DFT results

Calculations on ScAu₂Ga in P4/mmm, no. 123 with r2SCAN yield a density ρ of 11.53 g/cm³, a formation energy with respect to competing phases of 146 meV atom⁻¹, a cohesion energy of 3.98 eV atom⁻¹ and a density of states at the Fermi energy of 0.48 per eV per atom.
Calculations on Ba3C11O2 in C2/m with r2SCAN yield a shear modulus of elasticity of 49 GPa and an E of 123 GPa.
Calculations on Mg₁₂Cu₂Zn₇ (10-10) in P-3, no. 147 with r2SCAN yield a surface formation energy of 0.81 J/m2.
Calculations on LiCr₄N₅ in I4/m, no. 87 with r2SCAN yield a cell volume per atom of 8.6 A^3/atom.
Calculations on La₂Pd₆Si in R-3m, no. 166 with r2SCAN yield a shear modulus of elasticity of 35 GPa and an E of 96 GPa.
Calculations on Ba4Te3 in I-43d with r²SCAN+rVV10 yield a density ρ of 5.60 g/cm³, a formation energy with respect to competing phases of 83 meV atom⁻¹, a cohesion energy of 4.07 eV atom⁻¹ and a density of states at the Fermi energy of 0.67 per eV per atom.
With r2SCAN, we obtain for GaMo3Se3 in P-3 a bulk elastic modulus of 36 GPa.
With r2SCAN, we obtain for Rh₂MnSb in I4/mmm, no. 139 a maximum local magnetic moment of 3.97 μ_B, a saturation magnetization of 0.85 T, a spin polarization ratio at the Fermi energy (absolute value) of 5 % and an energy by which FM order is favored over the best competing order of 16 meV per magnetic atom.
Calculations on a neutral vacant Ir site (Va_Ir) in Ir₂Si in Pnma, no. 62 (Ir-rich conditions) with r2SCAN yield an E_f of 0.90 eV.
With r2SCAN, we obtain for CaGdSc₄O₈ in Pmn2₁, no. 31 a magnetic moment of 0.00 μB per atom.
With TDDFT on the F centre (PBE0, in an embedded cluster), we obtain for Cs₂BaF₄ in I4/mmm, no. 139 an average TD-DFT excitation energy of the F-center absorption band of 2.02 eV, a lowest F-center absorption energy (TDDFT) of 1.84 eV and a F-center band splitting (TDDFT) of 0.56 eV.
With r2SCAN, we obtain for a neutral vacant N site (Va_N) in Be₃TaN₃ in P6₃/mmc, no. 194 a vacancy-induced change in total magnetic moment of 0.00 μ_B.
Calculations on K₂Ag₂PdTe₃ in P-4m2, no. 115 with r2SCAN yield a calculated E_g of 0.00 eV.
Calculations on Hf2Zr2HgC3Bi2 in P-3m1 with r2SCAN yield a density ρ of 10.29 g/cm³, a formation energy with respect to competing phases of 2 meV atom⁻¹, a cohesion energy of 5.98 eV atom⁻¹ and a density of states at the Fermi energy of 0.14 per eV per atom.
With G0W0@r²SCAN, we obtain for NaTlF₄ in P6₃mc, no. 186 a calculated E_g^G₀W₀ of 5.67 eV.
With r2SCAN, we obtain for Ga₂ZrO₅ in Cmcm, no. 63 a calculated E_g of 4.20 eV.
Calculations on Y2(CN2)3 in C2/m with r2SCAN yield a calculated E_g of 2.78 eV.
With r2SCAN, we obtain for Zr₃₅N₃₆ in P-6m2, no. 187 an enthalpy of formation of -1.93 eV atom⁻¹.
With r²SCAN+D4, we obtain for hexagonal GeSb₄Te₇ in P-3m1, no. 164 a bulk elastic modulus of 31 GPa.
Calculations on Sr₂PdO₃ in Immm, no. 71 with r²SCAN+rVV10 yield a density ρ of 6.13 g/cm³, a formation energy with respect to competing phases of -39 meV atom⁻¹ and a cohesion energy of 5.15 eV atom⁻¹. Measurements on it find a density of 6.06 g/cm³ (X-ray density, X-ray powder diffraction).
Calculations on SrTi(BO₃)₂ in R-3, no. 148 with r²SCAN+rVV10 yield a cell volume per atom of 11.1 A^3/atom.
Calculations on Co₂Ni₅ in C2/c, no. 15 with r2SCAN yield a maximum local magnetic moment of 2.03 μ_B, a saturation magnetization of 1.17 T, a spin polarization ratio at the Fermi energy (absolute value) of 74 % and an energy by which FM order is favored over the best competing order of 51 meV per magnetic atom.
With r2SCAN, we obtain for BaTa₂O₆ in P6₃/mcm, no. 193 a high-frequency dielectric constant of 3.70, a lowest optical phonon frequency at Γ of 19 cm-1 and a highest zone-centre vibrational frequency including the LO shift of 774 cm-1.
Calculations on tetragonal TlInSe₂ (110) in I4/mcm, no. 140 with the study of adsorption in HSE06 (starting from r²SCAN's structures) yield a HSE06 adsorption energy of O of 2.10 eV, a HSE06 adsorption energy of S of 0.61 eV and a ΔΔE_ads(O − S) from HSE06 hybrid DFT of 1.49 eV.